DFT results

Q: What does ωB97M-V//ωB97X-D3(BJ) give for the gas-phase dissociation Mo(O)H → MoH + O (remark: not checked against measurements)?
A: The bond dissociation energy (BDE) at 0 K is 5.80 eV.

Q: What does PBE0-D3(BJ)//ωB97X-D3(BJ) give for the gas-phase dissociation SnH2(iPr) → SnH2 + iPr (remark: not checked against measurements)?
A: The bond dissociation energy (BDE) at 0 K is 1.39 eV.

Task: estimate the CCSD(T)//ωB97X-D3(BJ) result for the gas-phase dissociation cyclohexanone → C6H9O (SMILES O=C1[CH]CCCC1) + H (remark: not checked against measurements).
Answer: bond dissociation energy (BDE) at 0 K 3.90 eV

Task: estimate the r²SCAN-D4//ωB97X-D3(BJ) result for the gas-phase dissociation Mo(NtBu)(NMe2) → Mo(NtBu) + NMe2 (remark: not checked against measurements; a ground state's spin is unsure).
Answer: bond dissociation energy (BDE) at 0 K 3.81 eV

Task: estimate the CCSD(T)//ωB97X-D3(BJ) result for the gas-phase dissociation CF3C≡CF → CF3 + C2F (parent molecule: tetrafluoropropyne) (remark: not checked against measurements).
Answer: bond dissociation energy (BDE) at 0 K 5.41 eV

Task: estimate the CCSD(T)//ωB97X-D3(BJ) result for the gas-phase dissociation MgH(OMe) → MgH + OCH3 (remark: not checked against measurements).
Answer: bond dissociation energy (BDE) at 0 K 4.27 eV

Q: What does ωB97M-V//ωB97X-D3(BJ) give for the gas-phase dissociation GaMe2(SiMe3) → GaMe2 + SiMe3 (remark: not checked against measurements)?
A: The bond dissociation energy (BDE) at 0 K is 2.97 eV.

Task: estimate the B2GP-PLYP-D3(BJ)//ωB97X-D3(BJ) result for the reaction HfF₂(NH₂)(g) → HfF(NH₂)(g) + F(g) (remark: not checked against measurements; the spin-orbit correction may lower a closed shell slightly too much).
Answer: bond dissociation energy (BDE) at 0 K 6.74 eV

Task: estimate the PBE0-D3(BJ)//ωB97X-D3(BJ) result for the reaction SiF₂(OH)(g) → SiF₂(g) + OH(g) (remark: not checked against measurements).
Answer: bond dissociation energy (BDE) at 0 K 3.45 eV

Q: What does r²SCAN-D4//ωB97X-D3(BJ) give for the gas-phase dissociation InCl2(SMe) → InCl2 + SMe (remark: not checked against measurements)?
A: The bond dissociation energy (BDE) at 0 K is 2.65 eV.

Task: estimate the r²SCAN-D4//ωB97X-D3(BJ) result for the gas-phase dissociation RuCpMe(CO)2 → RuCpMe(CO) + CO (remark: not checked against measurements).
Answer: bond dissociation energy (BDE) at 0 K 2.38 eV

Q: What does CCSD(T)//ωB97X-D3(BJ) give for the reaction Ni(O)H(g) → NiH(g) + O(g) (remark: not checked against measurements; a ground state's spin is unsure)?
A: The bond dissociation energy (BDE) at 0 K is 2.99 eV.

Q: What does ωB97M-V//ωB97X-D3(BJ) give for the gas-phase dissociation APTES → Si(OEt)3 + NH2CH2CH2CH2 (parent molecule: (3-aminopropyl)triethoxysilane) (remark: not checked against measurements)?
A: The bond dissociation energy (BDE) at 0 K is 4.15 eV.

Q: What does B2GP-PLYP-D3(BJ)//ωB97X-D3(BJ) give for the gas-phase dissociation Mo(C4H6)(CO)3 → Mo(C4H6)(CO)2 + CO (ligand: butadiene) (remark: not checked against measurements)?
A: The bond dissociation energy (BDE) at 0 K is 1.97 eV.

Q: What does PBE0-D3(BJ)//ωB97X-D3(BJ) give for the reaction SiH₃F(g) → SiH₃(g) + F(g) (remark: not checked against measurements)?
A: The bond dissociation energy (BDE) at 0 K is 6.17 eV.

Task: estimate the PBE0-D3(BJ)//ωB97X-D3(BJ) result for the gas-phase dissociation BCl2(StBu) → BCl2 + StBu (remark: not checked against measurements).
Answer: bond dissociation energy (BDE) at 0 K 4.33 eV